First-principles data

Al10As3P5Sb2 in Pm, #6 by HSE (remark: doubtful: it includes the strain energy of another functional's geometry) -> energy of mixing ΔE_mix (reference states: Al5As4Sb and Al5P4Sb, both in space group R-3m) 7.123 meV atom⁻¹
H4NiRb2, slab cut parallel to the (100) plane, around 9 Å in thickness, indices relative to the ordered structure's axes, outermost H exchanged for F by HLE16 -> VBM depth below vacuum 5.36 eV
Nb2PdSi2 in P4/mbm, #127, (100)-oriented surface, slab thickness = 12.8 Å by rev-vdW-DF2 -> density of states N(E) averaged over approximately EF ± 0.2 eV 0.724 states/eV per atom
IrRu4Sc6 in Imm2, #44 by GGA-PBEsol -> density of states N(E) averaged over approximately EF ± 0.4 eV 0.637 states/eV per atom, Hill-averaged shear modulus GH 44.31 GPa, Young's modulus (Voigt–Reuss–Hill average) 119.6 GPa, maximum zone-centre vibrational frequency of the computational cell 291.6 1/cm, energy of mixing ΔE_mix (reference states: Sc6Ir5 and Sc6Ru5, both in space group Immm) -0.734 meV atom⁻¹, νH 0.350
InNbS2 in P-6m2, #187 by PBEsol+DMFT -> largest long-lived d-shell local moment in the paramagnetic state 0.089 μB, largest unscreened (instantaneous) d-shell local moment 1.677 μB, mass enhancement m*/m 1.057
Co2TiSnO6 in R3 by rigid-ion Morse (force field) -> Hill-averaged shear modulus GH 66.24 GPa, Young's modulus (Voigt–Reuss–Hill average) 172.9 GPa, maximum zone-centre vibrational frequency of the computational cell 765.3 1/cm, energy of mixing ΔE_mix (reference states: CoTiO3 and CoSnO3, both in space group R-3) 1.435 meV atom⁻¹, νH 0.305, longitudinal acoustic velocity (polycrystalline average) 6.425 km s⁻¹
Zr2AuZn in I4/mmm, In substituting for Zn, 1 in 8 by HSE -> density of states N(E) averaged over approximately EF ± 0.4 eV 0.805 states/eV per atom
GaNi2P in P21/c, #14, (001)-oriented surface, slab thickness = 7.8 Å by r²SCAN+rVV10 -> surface energy per unit area 2.12 J m-2
AuCuIr4Zn6 in C2/m, #12 by GGA-PBEsol (remark: doubtful: it relaxed to a cell whose proportions differ from the given one's by over 8%) -> ΔHf -0.17 eV per atom
SnZr3 in Pm-3m, #221 by LDA -> density of states N(E) averaged over approximately EF ± 0.4 eV 1.248 states/eV per atom
KPbF2Br in Cmcm by HSE -> mean atomic volume 23.4 Å³/atom
HgMgS2 in Cm, #8, (010)-oriented surface, slab thickness = 9.4 Å by LDA (remark: doubtful: the cell's symmetry or starting geometry may have kept it from a lower structure) -> E_vac − E_CBM 4.60 eV
AsNi5SeTe in Cmcm, #63 by LDA (remark: doubtful: it includes the strain energy of another functional's geometry) -> ΔHf -0.13 eV per atom
PdRh5Se8 in I-4m2, #119 by OFR2 -> density of states N(E) averaged over approximately EF ± 0.4 eV 0.553 states/eV per atom
Au4Ca2Ga4LaSr in C2/m, #12 by SOGGA -> density of states N(E) averaged over approximately EF ± 0.4 eV 0.596 states/eV per atom
Zn5SSe2Te2 in I-4m2 by HSE -> computed largest gap near EF 2.057 eV, computed energy gap between occupied and unoccupied states 2.057 eV